With PBEsol, we obtain for a two-dimensional structure of ordered GeAs0.5P0.5 (remark: doubtful: it includes the strain energy of another functional's geometry) a formation energy of 0.0 eV/atom.
Calculations on Sb substituting for Ge in WGeSi (space group I4mm) (1 in 9) with PET-OMat-S (machine-learned potential) yield a substitution energy of 1.5 eV.